F at the 52.2° Σ75 (3 -4 0)/(2 -11 10) asymmetric GB in bcc Mo, lowest arrangement found, 5.37 solute atoms per nm² by LAK + Landauer transport (remark: the same calculation in r2SCAN missed its lab check on pure metals' clean boundaries; the solute changed the boundary's structure; a lower structure may exist) -> specific resistance added to the clean boundary's 0.301 fΩ m², specific resistance 1.30 fΩ m², mean electron reflection probability (incident from the (3 -4 0) grain) 59.9 %, mean electron reflection probability (incident from the (2 -11 10) grain) 59.3 %, Landauer conductance per area 0.4588 ×10¹⁵ S/m²
F at the Σ5 (210)[001] symmetric tilt grain boundary in fcc Rh, interstitial, 3.1 solute atoms per nm² by r2SCAN + Landauer transport (remark: this method missed its lab check on pure metals' clean boundaries; the solute changed the boundary's structure; may not be converged) -> specific resistance added to the clean boundary's 0.176 fΩ m², specific resistance 0.485 fΩ m², mean electron reflection probability 53.3 %, Landauer conductance per area 1.099 ×10¹⁵ S/m²
zinc at the symmetric [1-10] tilt boundary Σ3 (112) of fcc copper, substituting for Cu, 3.19 solute atoms per nm² by LAK + Landauer transport (remark: the same calculation in r2SCAN missed its lab check on pure metals' clean boundaries; may not be converged) -> specific resistance added to the clean boundary's 0.018 fΩ m², specific resistance 0.127 fΩ m², mean electron reflection probability 12.5 %, Landauer conductance per area 0.9843 ×10¹⁵ S/m²
Cu at the symmetric (10-11)[1-210] tilt GB in Ru (hcp), substituting for Ru, 1.52 solute atoms per nm² by r2SCAN + Landauer transport (remark: this method missed its lab check on pure metals' clean boundaries; may not be converged) -> specific resistance added to the clean boundary's 0.137 fΩ m², specific resistance 0.421 fΩ m², mean electron reflection probability 40.6 %, Landauer conductance per area 0.9647 ×10¹⁵ S/m²
Mn_Ru substitution at the Σ3 (111)[1-10] STGB in CsCl-type RuAl, 3.24 solute atoms per nm² by PBEsol + Landauer transport (remark: the same calculation in r2SCAN missed its lab check on pure metals' clean boundaries; the functionals differ widely on the added resistance; what a magnetic solute adds depends strongly on the functional; may not be converged) -> specific resistance added to the clean boundary's 0.030 fΩ m², specific resistance 1.52 fΩ m², mean electron reflection probability 67.9 %, Landauer conductance per area 0.4453 ×10¹⁵ S/m²
C-doped Σ9 (221)[1-10] symmetric tilt grain boundary in fcc Ir, interstitial, 1.13 solute atoms per nm² by PBEsol + Landauer transport (remark: the same calculation in r2SCAN missed its lab check on pure metals' clean boundaries; may not be converged) -> specific resistance added to the clean boundary's 0.038 fΩ m², specific resistance 0.648 fΩ m², mean electron reflection probability 56.1 %, Landauer conductance per area 0.8664 ×10¹⁵ S/m²